Calculated properties

Compound  Space group  System  Method  Electron affinity χ [eV]
RbSTl(1 1 0) slab  No. 12  12.6 Å thick film  GGA-PBEsol  2.28
Cl6CsPbTl(11-20) slab  No. 149  3.6 Å thick film  GGA-PBEsol  4.35